Compound, Space group, Method, Result
Pt2InSb, P-6m2, DFT (r2SCAN), field gradient Vzz (In) 9.15 ×10²¹ V/m²; field gradient's asymmetry (In) 0.00; quadrupole coupling size (In) 171 MHz; highest NQR line (In) 28.5 MHz; field gradient Vzz (Sb) 1.77 ×10²¹ V/m²; field gradient's asymmetry (Sb) 0.00
RbInI3, P-1, r²SCAN+rVV10, field gradient Vzz (Rb) 2.03 ×10²¹ V/m²; field gradient's asymmetry (Rb) 0.04; quadrupole coupling size (Rb) 6.55 MHz; highest NQR line (Rb) 3.27 MHz; field gradient Vzz (In) -12.4 ×10²¹ V/m²; field gradient's asymmetry (In) 0.37
BePH, C2/m, r²SCAN+rVV10, field gradient Vzz (Be) 0.128 ×10²¹ V/m²; field gradient's asymmetry (Be) 0.06; quadrupole coupling size (Be) 0.164 MHz; highest NQR line (Be) 0.082 MHz; field gradient Vzz (P) 6.15 ×10²¹ V/m²; field gradient's asymmetry (P) 0.00
RaGdCuSe3, Cmcm, r²SCAN+rVV10, field gradient Vzz (Cu) -1.06 ×10²¹ V/m²; field gradient's asymmetry (Cu) 0.31; quadrupole coupling size (Cu) 5.66 MHz; highest NQR line (Cu) 2.88 MHz
cubic Hf6Co7Ga16, Fm-3m, DFT (r2SCAN), field gradient Vzz (Hf) 16.6 ×10²¹ V/m²; field gradient's asymmetry (Hf) 0.00; quadrupole coupling size (Hf) 1349 MHz; highest NQR line (Hf) 289 MHz
trigonal Cs3Cu2HgCl9, P-3m1, r²SCAN+U+rVV10, field gradient Vzz (Cu) -0.03 ×10²¹ V/m²
Sc3Fe7B2, R-3m, DFT (r2SCAN), field gradient Vzz (B) -0.71 ×10²¹ V/m²; field gradient's asymmetry (B) 0.00; quadrupole coupling size (B) 0.702 MHz; highest NQR line (B) 0.351 MHz
ScAuGe, Pnma, DFT (r2SCAN), field gradient Vzz (Sc) -1.16 ×10²¹ V/m²; field gradient's asymmetry (Sc) 0.66; quadrupole coupling size (Sc) 6.18 MHz; highest NQR line (Sc) 1.26 MHz; field gradient Vzz (Ge) 8.53 ×10²¹ V/m²; field gradient's asymmetry (Ge) 0.39
triclinic C10H11NTe, P-1, r²SCAN+rVV10, field gradient Vzz (N) -10.6 ×10²¹ V/m²; field gradient's asymmetry (N) 0.03; quadrupole coupling size (N) 5.25 MHz; highest NQR line (N) 3.97 MHz; field gradient Vzz (Te) -98.2 ×10²¹ V/m²; field gradient's asymmetry (Te) 0.58
triclinic Rh2Ga13, P-1, DFT (r2SCAN), field gradient Vzz (Rh) 4.44 ×10²¹ V/m²; field gradient's asymmetry (Rh) 0.49
orthorhombic ZnAlON, Pmc2_1, DFT (r2SCAN), field gradient Vzz (N) 1.26 ×10²¹ V/m²; field gradient's asymmetry (N) 0.51; quadrupole coupling size (N) 0.621 MHz; highest NQR line (N) 0.545 MHz
triclinic Cu2Ti3W(PO4)6, P1, r²SCAN+U, field gradient Vzz (W) -19.0 ×10²¹ V/m²; field gradient's asymmetry (W) 0.65
tetragonal SrRh2SnAs, P4/nmm, DFT (r2SCAN), field gradient Vzz (Sr) 2.08 ×10²¹ V/m²; field gradient's asymmetry (Sr) 0.00; quadrupole coupling size (Sr) 15.3 MHz; highest NQR line (Sr) 2.55 MHz; field gradient Vzz (Sn) -12.7 ×10²¹ V/m²; field gradient's asymmetry (Sn) 0.00
rhombohedral KAgB2Br8, R-3, r²SCAN+rVV10, field gradient Vzz (K) -0.101 ×10²¹ V/m²; field gradient's asymmetry (K) 0.00; quadrupole coupling size (K) 0.147 MHz; highest NQR line (K) 0.074 MHz; field gradient Vzz (Ag) -1.32 ×10²¹ V/m²; field gradient's asymmetry (Ag) 0.00
orthorhombic Pd8Ga2Sn, Immm, DFT (r2SCAN), field gradient Vzz (Ga) 2.37 ×10²¹ V/m²; field gradient's asymmetry (Ga) 0.58; quadrupole coupling size (Ga) 9.79 MHz; highest NQR line (Ga) 5.17 MHz; field gradient Vzz (Sn) -3.94 ×10²¹ V/m²; field gradient's asymmetry (Sn) 0.04
tetragonal Sc3ZrAl2, P4/mmm, DFT (r2SCAN), field gradient Vzz (Zr) 4.02 ×10²¹ V/m²; field gradient's asymmetry (Zr) 0.00; quadrupole coupling size (Zr) 17.1 MHz; highest NQR line (Zr) 5.13 MHz; field gradient Vzz (Al) -0.71 ×10²¹ V/m²; field gradient's asymmetry (Al) 0.00